Computed values

PbZnTe2 in P3m1, trigonal by DFT (LDA) -> density of electronic states g(E) within roughly 0.4 eV on either side of the Fermi level 0.183 states/eV per atom